Simulation summary

PET-OMat-S (machine-learned potential) run on AuGaSeTe (I212121) (remark: doubtful: the cell and its end members may not have kept one structure) finished: enthalpy of mixing ΔH_mix from the I-42d end members AuGaTe2 and AuGaSe2 = 13.11 meV atom⁻¹
PET-OMat-S (machine-learned potential) run on ordered AuGaTe0.5Se1.5 (C2) (remark: doubtful: the cell and its end members may not have kept one structure) finished: enthalpy of mixing ΔH_mix from the I-42d end members AuGaTe2 and AuGaSe2 = 4.102 meV atom⁻¹